Calculated properties

Within GAM, triclinic cobalt(II) hexafluoroantimonate in P-1 is found to have a net spin moment of 0.2 μ_B/atom.

The (110) face of monoclinic Mn2 Ni4 Zn3 in C2/m (9.9 Å slab) was studied in PBEsol, where its net spin moment equals 0.9 μ_B/atom.